Calculated properties

We ran GGA-PBE on AlB$_{3}$Sb$_{4}$ (P$\bar{4}$3m) and found that its E$_{mix}$ (ref. BSb and AlSb, both F$\bar{4}$3m) is 176.6 meV/atom.